DFT results

Compound, Space group, Case, Method, Remark, Electron effective mass m* [m_e], experiment
trigonal AlSiO3, P-31m, "+2% uniaxial deformation along [1-100], cell otherwise fixed", TASK, doubtful, 1.21, -
orthorhombic ScGeNO2, I212121, -, DFT-HSE06, -, 0.52, -
tetragonal MnCdS2, P-4m2, -, r2SCAN+rVV10, not the ground state, 0.23, -
Zn3HgS3Se, Amm2, -, DFT-HSE06, -, 0.15, -
rhombohedral Ba2BiBr, R-3m, -, SCAN+rVV10, -, 0.39, -
cyclododecasulfur (S), -, biaxially strained by -1.5% in the (001) plane, rev-vdW-DF2, -, 0.57, -
Ca2ZnSO6, R-3, -, DFT-PBEsol, -, 0.59, -
orthorhombic InGa2Sc3N6, Amm2, biaxially strained by +2% in the (001) plane, DFT-r2SCAN, -, 0.12, -
orthorhombic Zr3HfO8, Pmm2, strained +3% in shear between [100] and [010], rev-vdW-DF2, -, 0.80, -
In3GaAl2N6, Cm, -, DFT-PBEsol, -, 0.12, -
orthorhombic CO2, Pbcn, at 1.5 GPa, HSE06+D3, -, 0.71, -
KMnCl3, Pm-3m, at 2 GPa, DFT-HSE06, doubtful, 0.34, -
hexagonal Pb3Si3N8, P-6, -, PBEsol+D3, doubtful: the gap is so narrow that the bands may be inverted, 0.30, -
ZrTeSe4, C2/m, +3% biaxial strain in the (100) plane, HSE06+D3, -, 0.15, -
tetragonal CaTa2O6, P4/mmm, -, DFT-PBEsol, doubtful, 0.40, -
rock-salt CaO, Fm-3m, -2.4% biaxial strain in the (110) plane, rVV10, -, 0.56, "unstrained CaO (phase not stated): electron mass 0.5 m_e (700 K, Hall mobility)"
monoclinic Ba2LaTaO6, P21/c, strained +4.5% in shear between [001] and [010], DFT-PBEsol, -, 0.83, -
hexagonal ZnTe, P63mc, -, DFT (LDA), -, 0.09, "ZnTe (cubic, F-43m): electron mass 0.122 m_e"
C8H6N2O2S4, P-1, -, HSE06+D3(BJ), -, 0.99, -
C40H42, P-1, -, r2SCAN+D3(BJ), -, 3.33, -
trigonal Hf2Sn3S4Se6, P3m1, "+1.5% biaxial strain in (0001), no Poisson relaxation", rev-vdW-DF2, -, 0.57, -
orthorhombic AgGaTeS, I212121, -, DFT (LDA), -, 0.07, -
monoclinic ZrPtS4, P2/m, +1% axial strain in the [001] direction, r2SCAN+D3(BJ), -, 0.45, -
monoclinic Li3Y3Pd2PtSi3, Cm, Cm ordered phase, DFT-PBEsol, -, 0.81, -
Al2Te2ClBr, Cm, -, vdW-DF-cx, -, 0.36, -
rhombohedral Y6IrO12, R-3, "+4.5% uniaxial deformation along [0001], cell otherwise fixed", DFT-PBEsol, doubtful, 1.87, -
ZrHgS2, R-3m, -, DFT-r2SCAN, -, 0.38, -
hexagonal NaInBiH, P63mc, -, r2SCAN-L, -, 0.03, -
orthorhombic CSe2, Pbcn, at 6 GPa, r2SCAN+D3(BJ), -, 0.58, -
GaAl4B3N8, P3m1, -, rev-vdW-DF2, -, 0.79, -
orthorhombic Ga2AlB2N5, Imm2, strained +5.4% in shear between [010] and [001], DFT (LDA), doubtful, 0.43, -
Pb3O4, Pbam, "+1% uniaxial strain along [100], other dimensions held", optB88-vdW, -, 0.60, -